Simulation summary

Compound	Case	Theory	Remark	Result
clean Ru(0001) surface	reaction HfCp2Cl2 → C10H9Cl2Hf* + H* (by C-H scission; HfCp2Cl2 = dichlorobis(cyclopentadienyl)hafnium), surface cell area 1.01 nm²	RPBE//r2SCAN+rVV10	not checked against measurements; other bonds change too	annealed-surface reaction energy, separated reactants to adsorbed products 0.67 eV
the reaction MoCp2* + O* → Mo(Cp)* + cyclo[CH(O)CHCHCHCH]* on Mo(321)	-	r2SCAN+rVV10//rev-vdW-DF2	this method puts whole depositions too far uphill	reaction energy with each species adsorbed separately 1.56 eV